When tetragonal Hf2Lu2O5Se2 (I4/mmm, no. 139) is calculated with HSE06, the calculated band gap E_g is 3.15 eV.